NbTaMg4N6 [Cm]
functional: PET-MAD-S 1.6 (machine-learned potential)
remark: doubtful: the cell and its end members may not have kept one structure
energy of mixing from Mg2TaN3 and Mg2NbN3 in the Cmc21 structure: 17.56 meV/atom